According to r²SCAN, an O atom (bonded to 2 In and 1 Zn; 3.01 Å from the defect) at an O vacancy (charge 0; the missing O was bonded to 2 In and 1 Zn; nearest metals Zn at 1.7 Å, In at 1.8 Å, In at 2.3 Å, Ga at 3.2 Å and Ga at 3.2 Å) in amorphous InGaZnO4 generated with a cooling rate of 270 K/ps (remark: such values missed their lab check; a learned potential made the glass) has a ¹⁷O C_Q of 6.05 MHz and an EFG asymmetry parameter η of 0.57.